Calculated properties

Compound & Case & Functional & Remark & Result \\
\hline
adlayer of RhCp on Rh(211) & 1.78 nm² cell & r2SCAN+rVV10//rev-vdW-DF2 & not checked against measurements; a forced packing, past saturation; the slab's lower magnetic state isn't used & adsorbate formation energy averaged over the layer, 5.1 nm⁻², with chemical potentials set by Rh(s), CH$_{4}$(g) and H$_{2}$(g) 5.87 eV \\
C adatom overlayer on Si-terminated MoSi$_{2}$(112) (tetragonal phase) & 1.24 nm² cell & rev-vdW-DF2 & not checked against measurements & adlayer formation energy per adsorbate at 0.8/nm², with gaseous CH$_{4}$ and H$_{2}$ as reference states 2.27 eV \\
fluorine adatom layer on the silicon-terminated Mo$_{3}$Si(110) surface & 1.35 nm² cell & optB88-vdW//rev-vdW-DF2 & not checked against measurements; the surface itself rearranges; at best metastable in rev-vdW-DF2; may be far too high, as forms that rebuild the surface were set aside & adlayer formation energy per adsorbate at 20.0/nm², with gas-phase F$_{2}$ as the reference state -3.56 eV \\
CH$_{3}$O/Mo$_{5}$Si$_{3}$(110) adlayer system with Si termination & 1.01 nm² cell & r2SCAN+rVV10//rev-vdW-DF2 & not checked against measurements; the surface itself rearranges; at best metastable in rev-vdW-DF2 & adlayer formation energy per adsorbate at 11.9 nm⁻², from CH$_{4}$(g), H$_{2}$O(g) and H$_{2}$(g) 0.81 eV \\
adlayer of HfCp on Si-terminated HfSi(210) (axes b < c < a) & 1.07 nm² cell & rev-vdW-DF2 & not checked against measurements; lies above a mixture of thinner and denser layers in rev-vdW-DF2 & adsorbate formation energy averaged over the layer, 1.9 nm⁻², with chemical potentials set by Hf(s), CH$_{4}$(g) and H$_{2}$(g) 4.35 eV \\
surface-bound CH layer on (010)-oriented ScSi with scandium–silicon termination (unit cell with c < a < b) & 1.16 nm² cell & rev-vdW-DF2 & not checked against measurements; the program warned about an electronic state & adlayer formation energy per adsorbate at 0.9/nm², with gaseous CH$_{4}$ and H$_{2}$ as reference states 1.34 eV; adlayer formation energy per adsorbate at 3.4/nm², with gaseous CH$_{4}$ and H$_{2}$ as reference states 1.38 eV; adlayer formation energy per adsorbate at 5.2/nm², with gaseous CH$_{4}$ and H$_{2}$ as reference states 1.35 eV; adlayer formation energy per adsorbate at 6.9/nm², with gaseous CH$_{4}$ and H$_{2}$ as reference states 1.37 eV; adlayer formation energy per adsorbate at 7.7/nm², with gaseous CH$_{4}$ and H$_{2}$ as reference states 1.36 eV; adlayer formation energy per adsorbate at 8.6/nm², with gaseous CH$_{4}$ and H$_{2}$ as reference states 1.41 eV \\
Al/Sc-terminated Al$_{3}$Sc(111) with an adlayer of Br atoms & 1.16 nm² cell & rev-vdW-DF2 & not checked against measurements; lies above a mixture of thinner and denser layers in rev-vdW-DF2 & adlayer formation energy per adsorbate at 8.6/nm², with gas-phase Br$_{2}$ as the reference state -1.95 eV \\
CHC adsorbed on Co/Si-terminated CoSi(100) & 1.17 nm² cell & rev-vdW-DF2 & not checked against measurements & adlayer formation energy per adsorbate at 0.9/nm², with gaseous CH$_{4}$ and H$_{2}$ as reference states 3.26 eV; adlayer formation energy per adsorbate at 1.7/nm², with gaseous CH$_{4}$ and H$_{2}$ as reference states 3.29 eV; adlayer formation energy per adsorbate at 2.6/nm², with gaseous CH$_{4}$ and H$_{2}$ as reference states 3.24 eV; adlayer formation energy per adsorbate at 4.3/nm², with gaseous CH$_{4}$ and H$_{2}$ as reference states 3.25 eV; adlayer formation energy per adsorbate at 5.1/nm², with gaseous CH$_{4}$ and H$_{2}$ as reference states 3.25 eV \\
an adlayer of NH2 on Si-terminated C49-TiSi2(021) (axes a < c < b) & 1.36 nm² cell & rev-vdW-DF2 & not checked against measurements; the surface itself rearranges & adlayer formation energy per adsorbate at 11.1/nm², with gaseous NH$_{3}$ and H$_{2}$ as reference states -0.65 eV; adlayer formation energy per adsorbate at 11.8/nm², with gaseous NH$_{3}$ and H$_{2}$ as reference states -0.58 eV; adlayer formation energy per adsorbate at 12.5/nm², with gaseous NH$_{3}$ and H$_{2}$ as reference states -0.51 eV; adlayer formation energy per adsorbate at 14.7/nm², with gaseous NH$_{3}$ and H$_{2}$ as reference states -0.33 eV \\
W adatom overlayer on Si-terminated WSi$_{2}$(112) (tetragonal phase) & 1.24 nm² cell & RPBE//rev-vdW-DF2 & not checked against measurements & average formation energy per adsorbate at a coverage of 0.8 nm⁻², relative to bulk W 1.31 eV; average formation energy per adsorbate at a coverage of 17.7 nm⁻², relative to bulk W 0.84 eV; average formation energy per adsorbate at a coverage of 19.3 nm⁻², relative to bulk W 0.92 eV \\
an adlayer of BH on Ru(10-15) & 1.35 nm² cell & rev-vdW-DF2 & - & adlayer formation energy per adsorbate at 0.7/nm², with gaseous BH$_{3}$ and H$_{2}$ as reference states -2.27 eV; adlayer formation energy per adsorbate at 3.0/nm², with gaseous BH$_{3}$ and H$_{2}$ as reference states -2.21 eV; adlayer formation energy per adsorbate at 5.9/nm², with gaseous BH$_{3}$ and H$_{2}$ as reference states -2.14 eV; adlayer formation energy per adsorbate at 11.8/nm², with gaseous BH$_{3}$ and H$_{2}$ as reference states -1.98 eV; adlayer formation energy per adsorbate at 14.8/nm², with gaseous BH$_{3}$ and H$_{2}$ as reference states -1.93 eV; adlayer formation energy per adsorbate at 17.7/nm², with gaseous BH$_{3}$ and H$_{2}$ as reference states -1.86 eV \\
SiCl adsorbed on Ni/Si-terminated NiSi(111) & 1.16 nm² cell & optB88-vdW//rev-vdW-DF2 & not checked against measurements; the surface itself rearranges; at best metastable in rev-vdW-DF2 & adlayer formation energy per adsorbate at 11.2 nm⁻², from SiH$_{4}$(g), HCl(g) and H$_{2}$(g) -0.69 eV \\
adlayer of atomic O on Al-terminated γ-TiAl(110) & 1.37 nm² cell & rev-vdW-DF2 & not checked against measurements; the surface itself rearranges; lies above a mixture of thinner and denser layers in rev-vdW-DF2 & adlayer formation energy per adsorbate at 6.6/nm², with gas-phase O$_{2}$ as the reference state -4.50 eV; adlayer formation energy per adsorbate at 8.8/nm², with gas-phase O$_{2}$ as the reference state -4.54 eV; adlayer formation energy per adsorbate at 11.0/nm², with gas-phase O$_{2}$ as the reference state -4.57 eV; adlayer formation energy per adsorbate at 13.1/nm², with gas-phase O$_{2}$ as the reference state -4.60 eV; adlayer formation energy per adsorbate at 15.3/nm², with gas-phase O$_{2}$ as the reference state -4.60 eV; adlayer formation energy per adsorbate at 17.5/nm², with gas-phase O$_{2}$ as the reference state -4.62 eV \\
NH/RuSi(110), CsCl-type, Ru/Si-terminated surface & 0.97 nm² cell & r2SCAN+rVV10//rev-vdW-DF2 & not checked against measurements; the surface itself rearranges & adlayer formation energy per adsorbate at 10.3/nm², with gaseous NH$_{3}$ and H$_{2}$ as reference states -0.09 eV; adlayer formation energy per adsorbate at 12.3/nm², with gaseous NH$_{3}$ and H$_{2}$ as reference states 0.03 eV; adlayer formation energy per adsorbate at 14.4/nm², with gaseous NH$_{3}$ and H$_{2}$ as reference states 0.20 eV; adlayer formation energy per adsorbate at 16.5/nm², with gaseous NH$_{3}$ and H$_{2}$ as reference states 0.35 eV \\
an adlayer of atomic C on Si-terminated ZrSi2(021) (axes c < a < b) & 0.92 nm² cell & rev-vdW-DF2 & not checked against measurements; the surface itself rearranges & adlayer formation energy per adsorbate at 8.7/nm², with gaseous CH$_{4}$ and H$_{2}$ as reference states 1.92 eV; adlayer formation energy per adsorbate at 10.9/nm², with gaseous CH$_{4}$ and H$_{2}$ as reference states 1.96 eV; adlayer formation energy per adsorbate at 12.0/nm², with gaseous CH$_{4}$ and H$_{2}$ as reference states 2.12 eV \\
SiH adsorbed on Ni(111) & 0.85 nm² cell & rev-vdW-DF2 & not checked against measurements; the surface itself rearranges & adlayer formation energy per adsorbate at 14.2/nm², with gaseous SiH$_{4}$ and H$_{2}$ as reference states -0.92 eV \\